TPSS predicts that monoclinic Pt4SiHf3 (space group No. 6) (remark: doubtful: it includes the strain energy of another functional's geometry) has an E_f of -0.9 eV per atom.
r²SCAN gives B2 W0.5Mo0.5 (space group No. 221) (under uniaxial strain of -4.5% in the [111] direction) an atomic volume of 15 Å3/atom.